We ran LAK on r2SCAN geometries on In2O3 (Ia-3) with Br on 1.04% of the O sites (4.8×10²⁰ cm⁻³) (periodic array of neutral dopants, at the undoped r2SCAN lattice, no spin-orbit coupling) (remark: not checked against measurements) and found that its EF − EC (undoped host with the same number of electrons in jellium) is 0.814 eV. We ran binary-encounter-Bethe (BEB) theory on G0W0 levels//ωB97X-D3(BJ) on gaseous dmamp (name: 1-dimethylamino-2-methyl-2-propoxyl radical) (remark: not checked against measurements) and found that its electron-impact TICS at 10 eV is 0.302 Å², its electron-impact TICS at 12 eV is 0.847 Å², its electron-impact TICS at 15 eV is 2.51 Å², its electron-impact TICS at 20 eV is 7.12 Å², its electron-impact TICS at 30 eV is 14.1 Å² and its electron-impact TICS at 50 eV is 20.0 Å². When the reaction (CH3)2NNH2* → N(CH3)2* + NH2* on Mo(110) precovered with 10.7 O per nm² (1.12 nm² cell) is calculated with harmonic transition-state theory on RPBE//rev-vdW-DF2 (remark: the layer has a lower arrangement that the search missed; any barrier to entering the layer is left out), the log10(reaction probability per collision from the gas) at 300 °C, site blocking by the layer ignored is -7.2. When an O atom (neighbours Ga at 1.85 Å (which has 4 O), Zn at 2.10 Å (4 O), Zn at 2.11 Å (4 O), In at 2.48 Å (6 O); 1.64 Å from the defect) at an O vacancy (charge +2; the missing O was bonded to 1 In, 1 Ga and 2 Zn; nearest metals Zn at 1.9 Å, Zn at 2.2 Å, Ga at 2.4 Å, In at 2.6 Å and Zn at 3.1 Å) in a-InGaZnO (In:Ga:Zn = 5:1:6) is calculated with HSE06 ΔSCF on r2SCAN geometries (remark: not checked against measurements; a learned potential made the glass; without the cell's charged background, about 0.2 eV higher per unit of positive charge), the O 1s BE shift vs. mean O BE of the defect-free film is 0.67 eV. When the reaction SiBrN(CH3)2* → SiN(CH3)2* + Br* on Si/Ti-terminated C54-TiSi2(131) (axes a < b < c) is calculated with rev-vdW-DF2 (remark: not checked against measurements; a pose with a barely broken bond is lower), the ΔEr (each adsorbed species calculated separately) is -1.21 eV. We ran PBE0-D3(BJ) on r2SCAN+rVV10 geometries on one He atom in Na₂Si₂O₅ (amorphous) (at one cell's bottleneck, in a ring of 4 Na, 1 Si and 5 O atoms, centred 1.21 Å from the nearest atom of the undisturbed glass, closest contact He to Na 1.92 Å) (remark: not checked against measurements; a learned potential made the glass; bonds of the glass change) and found that its bottleneck energy of the easiest permeation path through the glass, relative to the permeant in vacuum is 0.57 eV and its ETS − E_min for diffusion (TS: highest point of the easiest path through the glass, min: lowest-energy site) is 0.61 eV. When a phosphorus-on-selenium substitution in ZnSe (spin state with total moment 1 μB for defect charge 0 and 0 μB for defect charge -1) is calculated with DD-r2SCAN (remark: such values missed their lab check), the effective phonon energy at charge 0, 0/-1 configuration coordinate is 15 meV, the lattice relaxation energy in charge state -1, starting from the relaxed structure of charge state 0 is 0.43 eV, the mean number of phonons emitted (Huang–Rhys factor) on relaxing in charge state -1 from the charge 0 geometry is 18, the effective phonon energy at charge -1, 0/-1 configuration coordinate is 24 meV and the full width at half maximum of the emission band at 0 K for electron capture at charge 0 is 0.25 eV. We ran HSE06 on a lanthanum-on-hafnium substitution paired with a silicon-on-hafnium substitution in monoclinic HfO₂ (charge 0, spin 1/2, about C1 symmetry, nucleus: O with 3 Hf at 2.05 to 2.12 Å, 2.68 Å from the atom with the most spin) (remark: a lower, rearranged state exists) and found that its Fermi contact hyperfine coupling a_iso of ¹⁷O is -5.01 MHz, its ¹⁷O dipolar hyperfine coupling T (A∥ = a_iso + 2T) is -3.52 MHz, its quadrupolar coupling constant χ of oxygen-17 is -0.73 MHz, its ηQ is 0.72, its Voronoi spin population of the atom is 0.019 electrons and its s-orbital spin population in the atom's PAW sphere is 0.001 electrons.